β-gallium oxide (C2/m), complex of an indium substitutional on gallium and a gallium vacancy defect (In_Ga–Vac_Ga), charge -1, spin 1, on the Ga site with 4 O at a mean 1.84 Å and the Ga site with 6 O at a mean 2.00 Å, about Cs symmetry, nucleus: Ga with 6 O at 1.91 to 2.09 Å, 1.98 Å from the atom with the most spin, mean of 2 alike by r2SCAN on HSE06 geometries (remark: the isotropic part lacks core polarization; in a test radical the isotropic part was over 25% off the all-electron value) => ⁶⁹Ga isotropic hyperfine coupling -44.9 MHz, b(⁶⁹Ga) (axial hf term, A∥ = a + 2b) -0.25 MHz
hexagonal gallium nitride, calcium substitutional on gallium (Ca_Ga), charge +1, spin 1, about Cs symmetry, nucleus: Ga with 4 N at 1.91 to 1.98 Å, 1.98 Å from the atom with the most spin, mean of 2 alike by HSE06 (remark: the isotropic part lacks core polarization) => ⁶⁹Ga isotropic hyperfine coupling -42.9 MHz, b(⁶⁹Ga) (axial hf term, A∥ = a + 2b) 0.93 MHz